At the DFT (r2SCAN) level, Au_C in cubic diamond (C) (charge -1, 2 unpaired electrons) (remark: rough, as its spin state depends on the k-points) shows a distance between Au and its nearest C neighbour of 1.89 Å, a k_stretch(Au–C) for the nearest C of 26.8 eV/Å², an interatomic distance r between Au and its 2nd–4th closest C atoms of 1.91 Å and an Au–C stretching force constant for the 2nd to 4th nearest C atoms of 23.5 eV/Å².